Computed values

rhombohedral ZrTaC$_{2}$(11$\bar{2}$0) surface (R$\bar{3}$m, rhombohedral), film thickness 8.0 Å | PET-OMat-S (machine-learned potential) | surface energy γ 3.03 J/m²